Calculated properties

r2SCAN+rVV10 predicts that the TaB(001)/SeO2(100) interface (remark: this method failed a lab check: work of separation) has a W_sep of 3.20 J m⁻².
r2SCAN+rVV10 predicts that the Ca(100)/HfGe2(010) interface has a W_sep of 2.58 J m⁻², a closest atomic contact across the interface of 3.08 Å and an interfacial contact potential of -2.39 eV.
r2SCAN+rVV10 predicts that the Ag3Sn(001)/TiN(100) interface, lattice match 2 has a W_sep of 1.09 J m⁻², a closest atomic contact across the interface of 2.49 Å and an interfacial contact potential of 1.54 eV.
r2SCAN+rVV10 predicts that the ScPtSb(110)/tetragonal BaTiO3(110) interface, lattice match 2 has a W_sep of 1.54 J m⁻², a closest atomic contact across the interface of 1.98 Å and a potential step due to the interface dipole of 0.504 eV.
r2SCAN+rVV10 gives the Ti5Si3(10-10)/Ru2B3(10-10) interface a W_sep of 5.20 J m⁻², a closest atomic contact across the interface of 2.13 Å and an interfacial contact potential of -1.32 eV.
r2SCAN+rVV10 gives Al(111) on LiCl(110) (rock salt structure) (remark: this method failed a lab check: a work of adhesion's change between two substrates) a W_sep of 0.330 J m⁻², an effective work of adhesion min(W_sep, 2γ_metal) of 0.331 J m⁻² and an angle of contact of 133 °.
r2SCAN+rVV10 predicts that the Ti5Al2C3(0001)/SnSe(100) [Pnma] interface (remark: this method failed a lab check: work of separation) has a W_sep of 3.10 J m⁻².
r2SCAN+rVV10 gives the NaTmS2(0001)/MoSe2(0001) interface a W_sep of 0.294 J m⁻², a closest atomic contact across the interface of 2.84 Å and a potential step due to the interface dipole of -1.23 eV.